Sn3CuAgCo7 [Imm2, orthorhombic] was studied in HISS, where its density of states within about 0.4 eV of the Fermi level equals 0.235 states/eV per atom, its spin polarisation near the Fermi level equals -23.03 % and its largest spin moment on one atom equals 2.066 μB.